DFT-PBEsol gives orthorhombic Sr2AgZn4Ga3 in C222 a density of electronic states g(E) within roughly 0.4 eV on either side of the Fermi level of 0.435 states/eV per atom.